cubic HfZrCuZn (space group No. 216) by r²SCAN => unscreened plasma energy of free electrons 3.32 eV, lowest plasmon 14.95 eV, sunlight absorbed by an opaque piece 47 %, daylight through a 10 nm film 26 %, mean interband ε2 from 800 to 2500 nm 26
tetragonal PrIrIn5 (space group No. 123) by r²SCAN => unscreened plasma energy of free electrons 4.81 eV, least unscreened plasma energy over polarisations 4.13 eV, lowest plasmon 12.34 eV, sunlight absorbed by an opaque piece 41 %, daylight through a 10 nm film 20 %, width of hyperbolic range 0.00 eV
hexagonal NbRh3 (space group No. 194) by r²SCAN => unscreened plasma energy of free electrons 5.39 eV, least unscreened plasma energy over polarisations 5.27 eV, lowest plasmon 10.23 eV, sunlight absorbed by an opaque piece 38 %, daylight through a 10 nm film 8 %, width of hyperbolic range 0.00 eV
tetragonal Ba4In2P (space group No. 139) by r²SCAN => unscreened plasma energy of free electrons 3.00 eV, least unscreened plasma energy over polarisations 1.59 eV, lowest plasmon 8.95 eV, sunlight absorbed by an opaque piece 55 %, daylight through a 10 nm film 44 %, width of hyperbolic range 0.00 eV
cubic Ba6Bi2ON (space group No. 225) by r2SCAN+rVV10 => unscreened plasma energy of free electrons 2.56 eV, lowest plasmon 9.11 eV, sunlight absorbed by an opaque piece 69 %, daylight through a 10 nm film 51 %, mean interband ε2 from 800 to 2500 nm 4.4
tetragonal BaMnCuAs2 (space group No. 119) by r²SCAN => unscreened plasma energy of free electrons 3.06 eV, least unscreened plasma energy over polarisations 2.52 eV, lowest plasmon 12.93 eV, sunlight absorbed by an opaque piece 64 %, daylight through a 10 nm film 46 %, width of hyperbolic range 0.00 eV
tetragonal Y2NiIrB2N2 (space group No. 115) by r²SCAN => unscreened plasma energy of free electrons 4.39 eV, least unscreened plasma energy over polarisations 4.14 eV, lowest plasmon 10.70 eV, plasmonic quality −ε1/ε2 at 633 nm 0.04, sunlight absorbed by an opaque piece 52 %, daylight through a 10 nm film 51 %
Y3PtAl3Si2 (space group P-62m) by r²SCAN => unscreened plasma energy of free electrons 3.22 eV, least unscreened plasma energy over polarisations 2.87 eV, lowest plasmon 15.21 eV, sunlight absorbed by an opaque piece 50 %, daylight through a 10 nm film 21 %, width of hyperbolic range 0.00 eV
hexagonal Zr5Pb3Si (space group No. 193) by r²SCAN => unscreened plasma energy of free electrons 2.68 eV, least unscreened plasma energy over polarisations 2.14 eV, lowest plasmon 16.43 eV, sunlight absorbed by an opaque piece 48 %, daylight through a 10 nm film 23 %, width of hyperbolic range 0.00 eV
Sc4Ga2O (space group I4/mmm) by r²SCAN => unscreened plasma energy of free electrons 1.56 eV, least unscreened plasma energy over polarisations 1.45 eV, lowest plasmon 13.54 eV, sunlight absorbed by an opaque piece 47 %, daylight through a 10 nm film 32 %, width of hyperbolic range 0.00 eV
orthorhombic Li4La3Ge4 (space group No. 71) by r²SCAN => unscreened plasma energy of free electrons 2.44 eV, least unscreened plasma energy over polarisations 1.78 eV, lowest plasmon 13.54 eV, sunlight absorbed by an opaque piece 56 %, daylight through a 10 nm film 29 %, width of hyperbolic range 0.00 eV
orthorhombic Mg2PdCuGe2 (space group No. 72) by r²SCAN => unscreened plasma energy of free electrons 5.39 eV, least unscreened plasma energy over polarisations 4.89 eV, lowest plasmon 2.48 eV, width of clear window above plasmon 0.00 eV, plasmonic quality −ε1/ε2 at 633 nm 1.1, sunlight absorbed by an opaque piece 36 %